Computed values

Formula	Space group	Theory	Remark	Result
Ca₂Pt₇GaSi₃	#119	DFT (r2SCAN)	metallic, and in good metals electrons carry most of the heat	Pugh's ratio B/G 2.85; longitudinal sound velocity vL 4.37 km/s; S-wave velocity VS 2.14 km/s; average speed of sound 2.40 km/s; T_Debye 277 K; minimum lattice contribution to the thermal conductivity 0.72 W/m-K
TlIr(PO₄)₂	#12	DFT (r2SCAN)	-	b-axis hole effective mass 2.4 m_e; mh* (⊥ ab plane) 2.9 m_e; hole mass along the a-axis 6.8 m_e
MnZr₆Cl₁₅	#229	r2SCAN+rVV10	-	Zr quadrupolar coupling constant CQ (absolute value) 23.0 MHz; frequency of the uppermost Zr NQR line 6.91 MHz
C₁₈H₁₈Cl₂N₂	#14	r2SCAN+rVV10	-	effective mass of electrons 4.60 m_e
Sc3Hf2	C2/c	DFT (r2SCAN)	-	g(EF) 1.34 per eV per atom
C₂H₇NO₃S	#14	r2SCAN+rVV10	-	effective mass of electrons 1.20 m_e
Bi3TiNbO9	P21	DFT (r2SCAN)	-	titanium electric field gradient (Vzz) 2.79 ×10²¹ V/m²; quadrupole asymmetry parameter for titanium 0.51; Ti quadrupolar coupling constant CQ (absolute value) 16.6 MHz; frequency of the uppermost Ti NQR line 3.47 MHz; niobium electric field gradient (Vzz) 4.96 ×10²¹ V/m²; quadrupole asymmetry parameter for niobium 0.39
Fe₂N	#2	DFT (r2SCAN)	-	resistivity–mean free path product along the worst axis 24.2 ×10⁻¹⁶ Ω m²; transport spin polarisation -45 %
La2Cu3Ga	Fmmm	DFT (r2SCAN)	-	optical absorption per unit volume of a small spherical particle in water between 400 and 700 nm 28 μm²/μm³; optical absorption per unit volume of a small spherical particle in water between 700 and 1350 nm 4.2 μm²/μm³
Na4Ra3Sb4	Immm	hybrid DFT (HSE06)	-	calculated lowest direct bandgap 0.55 eV; calculated band-gap energy (incl. SOC) 0.26 eV; calculated lowest direct energy gap with spin–orbit effects 0.36 eV
Fe₃As	#221	DFT (r2SCAN)	-	Fe magnetic moment 2.92 Bohr magnetons
RuSb₂O₆	#136	DFT (r2SCAN)	-	Drude plasma frequency 1.48 eV; square root of the mean-square Fermi velocity 1.67 ×10⁵ m/s; interconnect figure of merit ρλ 63.4 ×10⁻¹⁶ Ω m²; min. plasma freq. 1.37 eV; max. plasma freq. 1.54 eV; product of bulk resistivity and mean free path (ρ0λ) along the optimal axis 57.1 ×10⁻¹⁶ Ω m²
Li₂ZrF₆	#15	hybrid DFT (HSE06)	-	calculated band gap 7.96 eV
KIrO₃	#201	DFT (r2SCAN)	-	magnetic moment 0.00 μ_B/atom
Y2PtSi	Amm2	DFT (r2SCAN)	-	heat of formation -1.12 eV atom⁻¹
TiTaZn₂	#99	DFT (r2SCAN)	-	calculated band gap 0.00 eV